{"formula": "hexagonal TaN (tantalum nitride)", "sg": "P6̄m2", "case": "WC-type structure, under a constant hydrostatic pressure of 8 GPa, in tension along [0001], other stresses relaxed, stress and strain counted from the hydrostatic state", "xc": "DFT (r2SCAN)", "remark": "past the first instability in r2SCAN", "length of the most stretched Ta–N bond at 17.5% tensile strain [Å]": 2.357, "length of the most stretched Ta–N bond at 20% tensile strain [Å]": 2.381, "length of the most stretched Ta–N bond at 22.5% tensile strain [Å]": 2.407, "length of the most stretched Ta–N bond at 25% tensile strain [Å]": 2.432, "length of the most stretched Ta–N bond at 27.5% tensile strain [Å]": 2.458, "length of the most stretched Ta–N bond at 30% tensile strain [Å]": 2.485}